First-principles data

- Si4GeC3 in P-43m, H-on-C substitution, on 1 of 12 sublattice sites: PBEsol density of states within about 0.4 eV of the Fermi level 0.070 states/eV per atom
- Ta2GaAl(110) in Pmmm, 4.6 Å slab: PBE work function 4.69 eV